Crystal	Space group	Case	Method	Remark	Result
MgCdTeSe	R3m	Al on Mg's site, in the growth that favours it most	r2SCAN+rVV10 with HSE06 band edges	further charges may be stable	formation energy in the +1 charge state with the Fermi level at the valence band maximum -0.62 eV; formation energy in the -1 charge state with the Fermi level at the valence band maximum 3.17 eV
HgLiCsS2	Cmme, no. 67	Hg vacancy, defect formation energy minimized over growth conditions	r2SCAN+rVV10 with HSE06 band edges	-	formation energy in the +1 charge state with the Fermi level at the valence band maximum 0.09 eV; formation energy in the 0 charge state with the Fermi level at the valence band maximum 0.69 eV; formation energy in the -2 charge state with the Fermi level at the valence band maximum 3.90 eV